1. bare Ru(0001) versus hydroxylated monoclinic ZrO2(-111), with 4.5 bridging OH per nm², initial uptake of tricarbonyl(trimethylenemethane)ruthenium after the inhibitor butylphosphonic acid (100 Pa; a layer with a one-molecule gap in each cell wherever it stays), precursor at 10 Pa: transition-state theory on r²SCAN+rVV10 (no better than guessing on published processes) (remark: this method missed its lab check on sticking probabilities; first steps on ideal surfaces, not a film's selectivity; this approach missed its lab check on selectivity; uptake on Ru(0001) is rough; uptake on ZrO2 is rough) log10(R_Ru(0001)/R_ZrO₂) for uptake at 150 °C 3.9, log10(R_Ru(0001)/R_ZrO₂) for uptake at 250 °C 3.0